First-principles data

Within r2SCAN molecular dynamics, a recoiling Si atom in Si3N4 (structure: β-Si3N4, coordination: 4 N, cell: 182 atoms, temperature: 0 K, knock-on direction: [-0.9 -0.1 1 -0.09], angle from direction to a bonded neighbor: 56°, impact parameter: 1.3 Å to N 3.0 Å ahead, recoil energy: 81 eV, one trajectory) is found to have a time of maximum E_pot of 67.3 fs, a recoil atom displacement at peak potential energy of 6.81 Å, a N–N distance of closest approach in the simulation cell of 1.67 Å, a minimum N–Si pair separation r_min attained in the simulation box of 1.34 Å and a Si–Si distance of closest approach in the simulation cell of 1.66 Å.